Calculated properties

HSE06 hybrid DFT predicts that triclinic Ga$_{5}$SnP$_{2}$As$_{2}$Sb$_{2}$ [P1] (near configuration) has a calculated gap between filled and empty levels of 0.000 eV. DFT-LDA gives $\mathrm{N_{Se}}$ (next to 1 Sb and 2 Y) in monoclinic K$_{2}$YSbSe$_{4}$ [P2/m] (substituted fraction x = 1/16) a calculated gap between filled and empty levels of 0.000 eV. HSE06 hybrid DFT predicts that a neutral W-on-Br antisite (site 1 of 2) in WCl2Br2 [Immm] (30-atom cell) has a calculated gap between filled and empty levels of 0.591 eV, a net spin moment of the cell of 1 μB and a largest spin moment on one atom of 0.714 μB. HSE06 hybrid DFT gives $\mathrm{P_{O}}$ (site 1 of 4) in vesignieite (BaH$_{2}$Cu$_{3}$V$_{2}$O$_{10}$) [C2/m] (substituted fraction x = 1/20) (remark: not the ground state) a calculated gap between filled and empty levels of 1.250 eV, a net spin moment of the cell of 3 μB and a largest spin moment on one atom of 0.723 μB. GW (G0W0 from r²SCAN) predicts that Nb substituting for S in SO3 [P21/c] (1 in 8) has a calculated gap between filled and empty levels of 4.367 eV. vdW-DF gives trigonal Li$_{2}$Sb [P31c] a calculated gap between filled and empty levels of 0.000 eV. HSE06 hybrid DFT gives $\mathrm{Vac_{N}}$[0] (site 4 of 4) in trigonal ordered Al$_{0.75}$Ga$_{0.25}$N [P3m1] (32-atom host supercell) a calculated gap between filled and empty levels of 0.000 eV. r2SCAN meta-GGA predicts that $\mathrm{Mn_{Li}}$ in lithium niobite (LiNbO$_{2}$) (x_Mn = 25%) has a calculated gap between filled and empty levels of 0.000 eV. HSE06 hybrid DFT gives $\mathrm{Au_{Ru}}$ (site 1 of 2) in monoclinic PtRu$_{2}$NiGe$_{4}$ [Pm] (x_Au = 25%) a calculated gap between filled and empty levels of 0.000 eV. DFT-LDA gives triclinic ordered Sn$_{0.5}$Ge$_{0.5}$S$_{0.5}$Se$_{1.5}$ [P$\bar{1}$] a calculated gap between filled and empty levels of 0.000 eV. HSE06 hybrid DFT predicts that a neutral Mg vacancy in MgZr3O [Pm-3m] (35-atom cell) has a calculated gap between filled and empty levels of 0.000 eV. RS-DDH gives $\mathrm{Vac_{O}}$[0] (site 7 of 8) in triclinic ordered Cd$_{2}$Sn$_{2.5}$Ge$_{0.5}$O$_{8}$ [P$\bar{1}$] (26-atom host supercell) a calculated gap between filled and empty levels of 1.409 eV.